First-principles data

DFT (r2SCAN) predicts that an O atom (bonded to 2 In, 1 Ga and 1 Zn; 3.12 Å from the defect) at an O vacancy holding one H (charge +1; as H on metal; the missing O was bonded to 2 Ga and 1 Zn; nearest metals Ga at 1.7 Å, Zn at 2.2 Å, Ga at 2.9 Å, Ga at 3.0 Å and Zn at 3.3 Å) in In-Ga-Zn oxide (amorphous, 1:2:1 metal atomic ratio) (remark: not checked against measurements; a learned potential made the glass; includes a lasting rearrangement of the glass; without the cell's charged background, about 0.2 eV higher per unit of positive charge; with the core hole its sign may differ) has an O 1s binding energy shift in the initial-state approximation, relative to the O mean in the pristine film of -0.66 eV and an initial-state chemical shift of the O 1s XPS binding energy from the same atom's defect-free value of -0.60 eV.
transition-state theory on HSE06-D3(BJ)//r2SCAN+rVV10 with a CCSD(T) cluster correction gives the etch step (*O)3Si(NH2) + H2O(g) → (*O)2Si(NH2)(OH) + *OH (H2O breaking the Si-O back bond) on α-cristobalite SiO₂(101) slab terminated by 4.9 single Si–OH groups per nm² of surface (simulation box with 1.63 nm² in-plane area) (remark: r2SCAN+rVV10 missed its lab check on barriers) a log10 of the elementary-step rate constant in s⁻¹ from the adsorbed state at T = 25 °C of -19.0, a log10 of the elementary-step rate constant in s⁻¹ from the adsorbed state at T = 250 °C of -5.6 and a log10 of the elementary-step rate constant in s⁻¹ from the adsorbed state at T = 600 °C of 1.6.